Computed values

[PBEsol+DMFT] orthorhombic CoLaSr (100) (Cmcm), 5.9 Å thick film (remark: doubtful: a label or description may not fit the structure that was computed): quasiparticle mass renormalization = 1.394
[PBEsol+DMFT] tetragonal AlCoCu5 (100) (I4mm), 5.2 Å thick film: quasiparticle mass renormalization = 3.169
[PBEsol+DMFT] cubic FeGa6Y2 (Fm-3m) (remark: doubtful: differences from other cells or methods may come from unequal k-meshes, smearings or other settings): quasiparticle mass renormalization = 1.720
[PBEsol+DMFT] monoclinic ordered Ta0.5Nb0.5As (Pc) (remark: doubtful: differences from other cells or methods may come from unequal k-meshes, smearings or other settings): quasiparticle mass renormalization = 1.048
[PBEsol+DMFT] monoclinic CoCr2Se4 (001) (C2/m), 5.4 Å thick film: quasiparticle mass renormalization = 1.992
[PBEsol+DMFT] Ba4CuAgAu2O8 (I4/mmm): quasiparticle mass renormalization = 1.015
[PBEsol+DMFT] orthorhombic MoO8VW2 (Cmm2): quasiparticle mass renormalization = 1.647
[PBEsol+DMFT] tetragonal Co2ScSn (P4/mmm) (remark: doubtful: the result may owe much to the strain of another method's geometry): quasiparticle mass renormalization = 1.679
[PBEsol+DMFT] cubic InTi3 (110) (Fm-3m), 4.6 Å thick film (remark: doubtful: the cells may differ in a second way, such as a distortion that only some of them made, so their differences needn't come from the stated change): quasiparticle mass renormalization = 1.371
[PBEsol+DMFT] monoclinic Fe4GaZn (100) (C2/m), 7.0 Å thick film: quasiparticle mass renormalization = 2.629
[PBEsol+DMFT] monoclinic HgIr2La2Rh (C2/m) (remark: doubtful: the result may have an error that comes from the set-up or the analysis): quasiparticle mass renormalization = 1.036